First-principles data

When HCOO on Ru(10-15) with preadsorbed ethylbenzene (1.8 molecules/nm²) (1.69 nm² cell, PhEt: ethylbenzene) is calculated with rev-vdW-DF2, the nearest surface Ru distance from adsorbate O is 2.10 Å, the O-C bond length of the adsorbed species is 1.27 Å and the C-H bond length of the adsorbed species is 1.11 Å.